Calculated properties

| Formula | Symmetry | System | Theory | Remark | Result |
|---|---|---|---|---|---|
| vapor-phase Fe(CO)$_4$(N$_2$) splitting into neutral Fe(CO)$_4$ and N$_2$ fragments | - | - | r2SCAN-D4//ωB97X-D3(BJ) | not checked against measurements; the double hybrid and the other functionals disagree; a ground state's spin is unsure | bond dissociation energy D_0 0.71 eV |
| the first transition state in the aqueous cleavage of the Si-Si bond of Si(SiH3)3-SiH3 (a cluster model of silicon) by acid hydrolysis with H3O⁺ | - | 3 further explicit waters, etchant at 1 mol/L, dissociative path; at this point: Si-Si breaks and 2 H transfers | ωB97M-V/SMD//B3LYP-D4 | - | Wiberg index of the scissile Si–Si bond to the leaving group 0.49; intrinsic atomic orbital (IAO) charge on the Si center -0.04 e; IAO partial charge of the leaving silicon atom 0.60 e |
| sublimation 1/2 Ga2(C5H4N)2(Me)4(s) → GaC7H10N(g) (C5H4N has SMILES [c-]1ccccn1) | - | molecular crystal, space group C2/c, 4 formula units per primitive cell, an ordered model of a disordered crystal | rev-vdW-DF2 | this method missed its lab check on differences between like compounds; this functional's sublimation energies depend on the pseudopotentials | static-lattice sublimation energy 164.1 kJ/mol; subl. enthalpy (298 K) 156.0 kJ/mol |
| IrSi | Pnma | vacancy-mediated migration of Pd, on Ir's site, paired with a vacancy of Ir, axes b < a < c | r2SCAN | - | Bader atomic charge of palladium in the transition-state configuration -0.58 e; magnetic moment of Pd at the transition state 0 Bohr magnetons; V$_{rel}$ (saddle point) -1.7 Å^3; minimum Pd-Si distance at the transition state 2.45 Å; minimum Pd-Ir distance at the transition state 2.77 Å |
| SiH2I2 adsorbed on Si-terminated CoSi2(111) precovered with 9.0 Cl per nm² | - | 1.12 nm² cell | rev-vdW-DF2 | this method missed its lab check on clean surfaces; the surface itself rearranges; may include a further rebuilding of the surface | E$_{ads}$ (negative if bound) -0.38 eV; E$_{ads}$ − E$_{ads}$(clean surface), positive if weaker 0.15 eV |
| free-standing Hf$_{0.5}$Zr$_{0.5}$O$_2$ slab (parent phase: antipolar orthorhombic Pbca, orientation: (001), cation layers: 6) | - | indexed on a 10.0 × 5.2 × 5.1 Å cell, Hf and Zr in alternate planes, bare, doped with 1 Ti for Hf per 53 Å² cell, dopants in the outermost cation layer | r2SCAN+rVV10 | this method missed its lab check | dopant segregation energy from the center of the film (negative when segregation is favored) -1.077 eV per Ti |
| R3m InGaZnO$_4$ with Lu substituted for 6.25% of the Ga atoms (7.7×10²⁰ cm⁻³) | - | crystal with Ga and Zn in separate layers, periodic array of neutral dopants, at the undoped r2SCAN lattice, site symmetry 3m | r2SCAN | not checked against measurements | ⟨d$_{NN}$⟩ around Lu 2.095 Å; min. NN distance of Lu 2.067 Å; longest Lu nearest-neighbor bond length 2.147 Å; off-site displacement of the lutetium atom 0.03 Å; mean bond distance between the atom to be replaced and its first neighbours in the perfect host crystal 1.932 Å |
| InAlP$_2$ (P-4m2) with 6.25% Te substitution for P (1.4×10²¹ cm⁻³) | - | ordered alloy, periodic array of neutral dopants, at the undoped r2SCAN lattice, no spin-orbit coupling | TASK on r2SCAN geometries | not checked against measurements; the sampled k-points may miss some valleys | E$_F$ − E$_{CBM}$ of the pure host at equal electron concentration with a homogeneous compensating background charge 0.306 eV |
| Al3Ir | P63/mmc | free-standing 0.63 nm diameter [0001] nanowire, 16 atoms per repeat, as Al12Ir4 | r2SCAN | partly reconstructed from the ideal cut | mean change in bond length after relaxation, relative to the as-cut structure 3.1 %; largest center-to-center distance between atoms across the nanowire 5.1 Å |
| amorphous phase of InGaZnO$_4$ (3 K/ps quench) | - | hydroxyl's O at interstitial H (charge +1) | LAK on r2SCAN geometries | such values missed their lab check; a learned potential made the glass; some sites include a lasting rearrangement of the glass | mean magnitude of the ¹⁷O quadrupolar coupling constant C_Q over 33 sites 5.54 MHz; minimum magnitude of the ¹⁷O quadrupolar coupling constant C_Q over 33 sites 3.10 MHz; upper end of the range of ¹⁷O C_Q magnitudes across 33 sites 7.45 MHz; ¹⁷O NQCC (C_Q) magnitude scatter (1σ, N = 33 sites) 1.03 MHz; mean magnitude of the nuclear quadrupole coupling constant C_Q of ¹⁷O over the 3 sites bonded to 2 In 6.07 MHz; average absolute ¹⁷O quadrupole coupling constant C_Q for the 5 sites where O is bonded to 2 In and 1 Zn 5.96 MHz |
| Ni$_3$Si | Pm-3m | vacancy-mediated migration of Au, on Ni's site, paired with a vacancy of Ni | RPBE on r2SCAN geometries | not checked against measurements | E$_b$(solute–vacancy), with E$_b$ > 0 for attraction 0.36 eV |
| atomic N adsorbed on α-cristobalite SiO2(101) with 4.9 Si-H per nm² | - | coverage 0.61 per nm², reacted: NH (with H from the surface, on Si) | RPBE-D3//r2SCAN+rVV10 | not checked against measurements; other products may be lower | energy change on reactive adsorption of the gas-phase molecule (negative if exothermic) -3.69 eV |
| θ-Al2O3 | C2/m | Ga on Al's site next to N on O's site, in its lowest form at each charge | r2SCAN | not checked against measurements | relaxation volume ΔV$_{rel}$ of the +1 charge state, Fermi energy at the valence band edge 6.0 Å^3; charge-state +1 relaxation volume, Fermi level pinned to the conduction band edge 13.2 Å^3; linear strain dependence of the formation energy under in-plane biaxial tension on (001), defect charge +1, Fermi level pinned at the valence band edge -258 meV/%; strain sensitivity of the charged-state formation energy at the VBM, q = +1, uniaxial tensile stress along [100], signed per unit tensile strain -140 meV/% |
| dissociation of adsorbed SiH$_2$Cl$_2$ into SiHCl$_2$* and H* on the Ru/Si-terminated (110) surface of CsCl-type RuSi at an extra Si precoverage of 14.4 nm⁻² | - | 0.97 nm² cell | harmonic transition-state theory on RPBE//rev-vdW-DF2 | the surface itself rearranges | log10 k$_b$ (s⁻¹ per site, unit coverages) at 300 °C 2.6 |
| beta-Si$_3$N$_4$ | - | C$_\text{N}$-Si$_\text{N}$ associate, charge +1, spin 1/2, on the N site with 3 Si at a mean 1.73 Å and the N site with 3 Si at a mean 1.73 Å, about C1 symmetry, nucleus: Si with 1 C at 1.88 Å and 3 Si at 2.21 to 2.32 Å, part of the defect and with the most spin | HSE06 | this charge is never the stable one; the isotropic part lacks core polarization | Si-29 contact hyperfine constant 18.9 MHz; anisotropic HF interaction constant b for ²⁹Si (defined by A∥ = a + 2b) -55.3 MHz |
| polar orthorhombic (Pca21) HfO2 with Al on 6.25% of the cation sites and Ta on 6.25% of the cation sites | - | (001) film at 0% biaxial strain, one quasi-random Hf28Al2Ta2O64 cell, uniform polarization reversal through the tetragonal structure | r2SCAN+rVV10 | the tetragonal structure is distorted | average anion displacement during polarization switching, measured against the cations 0.513 Å; path-averaged Z* per anion -1.95 e |
| amorphous In-Ga-Zn oxide (In:Ga:Zn = 10:1:1) | - | In atom (bonded to 5 O at 2.08 to 2.24 Å), defect-free, quenched sample 5 | r2SCAN | such values missed their lab check, which had only other elements; a learned potential made the glass | C_Q (e²qQ/h) of ¹¹⁵In 202 MHz; EFG asymmetry parameter η 0.46 |
| TiAl | P4/mmm | free-standing 1.85 nm thick (111) film, indices of the four-atom cell, 8 atomic layers, 300 K, current along [1-10], by projection on atomic spheres | r2SCAN | a lower magnetic state may have been missed; magnetic here, unlike the bulk, perhaps spuriously; functionals differ widely on its moments | relative contribution of atomic layer 1 from the top (aluminum and titanium) to the ballistic conductance 10.6 %; relative contribution of atomic layer 2 from the top (aluminum and titanium) to the ballistic conductance 14.7 %; relative contribution of atomic layer 3 from the top (aluminum and titanium) to the ballistic conductance 10.4 %; relative contribution of atomic layer 4 from the top (aluminum and titanium) to the ballistic conductance 14.3 % |
| zincblende GaAs | - | Be$_\text{Ga}$-V$_\text{Ga}$ associate, net spin 3 μB at charge -1 and 2 μB at charge -2, in a metastable form at charge -1 | r2SCAN + one-dimensional multiphonon theory with HSE06 coupling | the spin is unsure; the pair isn't bound at some charges; from an extrapolated curve; near or past the s-wave limit, so it only shows fast capture; such values missed their lab check badly, and real capture can be far faster | direct multiphonon hole capture cross-section at 300 K, charge state -2 4e-13 cm² |
| interstitial H hopping along the (111) twin boundary in MnP-type NiSi | - | - | RPBE | not checked against measurements | segregation energy of the defect from the NiSi lattice interior (negative = trapped at the boundary) -0.71 eV |
| gas-phase dissociative ionization e⁻ + GaMe(NHtBu) → Ga(NHtBu)⁺ + CH3 + 2 e⁻ | - | - | CCSD(T)//ωB97X-D3(BJ) | not checked against measurements | thermodynamic energy threshold E$_{thr}$ at 0 K 8.88 eV |
| Ti(NMe2)4 adsorbed on Si0.5Ge0.5(100), with OH on each dimer's Si and H on its Ge, on alternate sides of the row | - | coverage 0.82 per nm², intact | r2SCAN+rVV10 | one random arrangement of the alloy | distortion energy of the surface on adsorption 0.18 eV; adsorbate contribution to the deformation energy 0.25 eV; adsorbate-slab interaction energy, excluding deformation energies -1.46 eV; change in nonlocal dispersion energy on adsorption -0.59 eV |
| aqueous cleavage of the Si-C bond of Si(OH)F2-CH2SiH3 (a cluster model of SiC or SiCO) by F⁻ with NH4⁺ | - | 3 further explicit waters, etchant at 1 mol/L, its parts already together, associative path | LC-ωPBE-D3(BJ)/SMD//B3LYP-D4 | this method missed its lab check; the change with temperature is unreliable; B3LYP-D4 and ωB97M-V disagree, so the saddle may be misplaced | base-10 logarithm of the per-bond Eyring rate in s⁻¹ at 80 °C and a pre-associated etchant concentration of 1 mol L⁻¹ -9.9 |
| NO adsorbed on Mo(110) precovered with 1.8 CH2CHCHCH2 per nm² | - | 1.12 nm² cell | optB88-vdW//rev-vdW-DF2 | the same calculation in rev-vdW-DF2 missed its lab check on clean surfaces; the layer rearranges into a lower form than its reference | E$_{ads}$ (negative if bound) -3.89 eV; E$_{ads}$ − E$_{ads}$(clean surface), positive if weaker -0.09 eV |